DFT results

Q: What does r2SCAN+rVV10 give for NpCdKCl6 (No. 163)?
A: The ΔE to next VB (same spin) is 0.00 eV and the energy offset to the valence-band maximum of the other spin channel is 2.79 eV.

Q: What does r2SCAN+SOC give for Bi2SrBa2 (No. 164)?
A: The spin splitting ΔEVB is 0.00 meV, the VB spin-splitting coefficient α is 0.00 eV Å, the spin-orbit-induced spin splitting in the conduction band is 0.00 meV and the spin-splitting parameter α of the conduction band is 0.00 eV Å.